According to HSE, a substitutional Mo atom ($\mathrm{Mo_{C}}$) in C (carbon) (Fd$\bar{3}$m) (charge 0, spin 1, about Td symmetry, nucleus: C with 4 C at 1.52 to 1.55 Å, 3.93 Å from the atom with the most spin, mean of 12 alike) has an isotropic ¹³C hyperfine coupling a of 1.28 MHz, an axial ¹³C hyperfine coupling b (A∥ = a + 2b) of 0.42 MHz, a net spin on the atom (in its Voronoi cell) of 0.003 electrons and a net p spin on the atom (in its PAW sphere) of 0.001 electrons.

At the DD-PBE0 on HSE06 geometries level, a pair made of a B dopant on a Si site and a B dopant on a C site ($\mathrm{B_{Si}}$–$\mathrm{B_{C}}$) in 3C-silicon carbide (F$\bar{4}$3m) (3C polytype, charge +1, spin 1/2, about Cs symmetry, nucleus: C with 4 Si at 1.88 to 1.89 Å, 6.16 Å from the atom with the most spin, mean of 2 alike) (remark: probably depends on the cell's size) shows an isotropic ¹³C hyperfine coupling a of 2.26 MHz, an axial ¹³C hyperfine coupling b (A∥ = a + 2b) of 2.40 MHz and a net spin on the atom (in its Voronoi cell) of 0.021 electrons.